Calculated properties

r2SCAN+rVV10 gives orthorhombic ordered TiI0.5Br1.5 in Pmn21 a max. atomic moment of 1.52 μB, a μ_0M_s of 0.00 T and an energy gain of the FM state over the most stable alternative spin configuration of -24 meV per magnetic atom. r2SCAN+U gives monoclinic lithium magnesium nickel oxide Li3MgNi2O6 in C2/m a density of 4.34 g/cm³, an energy relative to competing phases of 44 meV atom⁻¹ and a DOS at the Fermi level of 0.27 per eV per atom. r2SCAN gives MgNb3S6 in R-3 an atomic volume of 19.1 Å³ per atom. PBE predicts that MgRu in Pm-3m has an atomic volume of 15.3 Å³ per atom. constrained RPA (on PBEsol's bands without spin) gives monoclinic Cu1 N2 O6 in P21/c a partially screened Coulomb interaction U of the frontier d bands (cRPA) of 3.8 eV, a U/W (cRPA, frontier d bands) of 3.07 and an energy cost of moving an electron between two ions divided by the hopping broadening of its orbitals of 3.20. PBE gives trigonal F2 Ni4 O3 in P-3m1 an atomic volume of 10.8 Å³ per atom. PBE gives cubic intermetallic HfTaGa6 in Fm-3m (without spin polarization) a ΔE_f of -0.15 eV per atom. PBE predicts that monoclinic titanium tantalum oxide Ti2Ta7O9 in C2/m has an atomic volume of 12.4 Å³ per atom.